DFT results

| Compound | Symmetry | Case | Functional | Result |
|---|---|---|---|---|
| Sc3Ge2 | P4/mbm | interstitial Se | r2SCAN | single-atom selenium binding energy in the host 1.85 eV; ΔV on adding one Se atom 16.1 Å3; change in total magnetization of the cell upon insertion of one Se atom 0.78 μB |
| Ge₂Sb₂S₅ | P3̄m1, trigonal | - | r²SCAN+D4 | shear modulus G 17 GPa; Young's modulus of elasticity 41 GPa |
| V₅Mn₆Ga(100) surface | Immm, orthorhombic | - | r2SCAN | work function Φ 4.5 eV |
| Ba3Bi2O8 | R-3m | - | DD-RSH-CAM with spin-orbit coupling | calculated DD-RSH-CAM direct–fundamental gap difference Eg,dir − Eg 0.00 eV |